## ScVO3 (space group R-3), (0001) surface, 9.3 Å film
DFT-HSE06 results
total magnetic moment per atom: 0.4 μ_B/atom

## trigonal Hf6IrSb2 (space group No. 157), V(Hf) (q = 0) (14-fold site), 27-atom cell
DFT-r2SCAN results
average DOS within approximately ±0.4 eV of the Fermi level: 0.629 states/eV per atom

## monoclinic Cd3HgS3Se (space group No. 8), (010) face, 8.4 Å film
DFT-HSE06 results
calculated energy gap: 2.4 eV

## V5InB2 (space group Immm)
DFT-r2SCAN results
average DOS within approximately ±0.4 eV of the Fermi level: 0.551 states/eV per atom
VRH shear modulus G: 74.79 GPa
Young's modulus (Voigt–Reuss–Hill average): 196.5 GPa
Poisson's ratio (Voigt–Reuss–Hill average): 0.314
longitudinal acoustic velocity (polycrystalline average): 6.600 km/s
aggregate shear-wave velocity V_S: 3.438 km/s

## Zr2ZnAl, (010) film, about 8 Å thick (on the ordered crystal's own axes), with Mg for the outermost Al
DFT-r2SCAN results
calculated energy gap: 0.0 eV

## trigonal UCu2P2 (space group No. 164), (11-20) face, 5.8 Å film
PET-OMat-S (machine-learned potential) results
surface energy per unit area: 1.2 J/m2

## orthorhombic Ca3MgSO3 (space group No. 38)
DFT-r2SCAN results
density: 3.108 g/cm^3
avg. NN distance r_NN: 2.360 Å
lattice parameter a: 3.409 Å
unit-cell parameter b: 10.20 Å
length of lattice vector c: 6.900 Å
mean nearest-neighbour (NN) distance of oxygen for a coordination number of 6: 2.434 Å

## tetragonal VPd9Sn2 (space group No. 123), Si(Sn), 1 in 4
AM05 results
remark: doubtful
total spin moment per cell: 1.722 μB

## monoclinic AgBS2 (space group No. 15), (001) face, 11.6 Å film
DFT-HSE06 results
calculated energy gap: 3.3 eV

## monoclinic MgPbBr4 (space group No. 10), Sb(Pb), 1 in 4
rVV10 results
energy of substitution: 2.2 eV

## tetragonal Sc2AgGa (space group No. 123), (110) face, 9.3 Å film
SOGGA results
average DOS within approximately ±0.2 eV of the Fermi level: 0.973 states/eV per atom

## rhombohedral MgCd6Se6Te (space group No. 160), Mg(Cd) (q = 0) (site 5 of 6), 42-atom cell, from the pure elements
TM results
remark: doubtful: it includes the strain energy of another functional's geometry
ΔE_f: -1.4 eV

## monoclinic Sn3S4Se2 (space group No. 12), nanosheet, 1 layer
r2SCAN+D3(BJ) results
cleavage energy: 0.3 J/m2

## MoTiTe4 (space group P-6m2), neutral Li interstitial, 24-atom cell, from the pure elements
DFT (LDA) results
remark: doubtful: it includes the strain energy of another functional's geometry
ΔE_f: -1.4 eV

## rhombohedral BaRhCu2 (space group No. 160)
PET-OMat-S (machine-learned potential) results
VRH shear modulus G: 21.82 GPa
Young's modulus (Voigt–Reuss–Hill average): 58.21 GPa
elastic constant C11: 133.9 GPa
elastic constant C12: 59.14 GPa
elastic constant C13: 16.34 GPa
elastic constant C33: 95.38 GPa

## trigonal MgAu2AgAl2 (space group No. 164), (11-20) face, 9.0 Å film
HSE12 results
remark: doubtful
average DOS within approximately ±0.2 eV of the Fermi level: 0.262 states/eV per atom

## tetragonal ordered Ta0.75Nb0.25Mo (space group No. 123), Zr(Ta) (site 3 of 3), 1 in 12
PET-MAD-S 1.6 (machine-learned potential) results
energy of substitution: 0.6 eV

## InGaSeTe, sheet
r2SCAN-L results
calculated largest E_g near the Fermi energy: 0.770 eV
calculated energy gap between occupied and unoccupied states: 0.770 eV

## HfZrS2Te2, Bi(Te) (next to 2 Hf and 1 Zr) in a sheet, 8.33% Bi
DFT-PBEsol results
work function Φ: 4.9 eV

## Rb2NiSb2, (100)-oriented film, about 7 Å thick (on the ordered crystal's own axes)
HSE12 results
calculated energy gap: 1.5 eV

## trigonal BaTlAs (space group No. 156), (11-20) face, 6.9 Å film
DFT-HSE06 results
calculated energy gap: 1.1 eV

## tetragonal Zr3Zn4Se (space group No. 140)
DFT-PBEsol results
average DOS within approximately ±0.4 eV of the Fermi level: 0.492 states/eV per atom

## tetragonal PdNiCu4 (space group No. 123), (110) face, 9.4 Å film
PET-OMat-S (machine-learned potential) results
surface energy per unit area: 1.6 J/m2

## trigonal TiPt2S2Se4 (space group No. 164), I(Se) (site 1 of 2), 1 in 16
optB88-vdW results
average DOS within approximately ±0.4 eV of the Fermi level: 0.449 states/eV per atom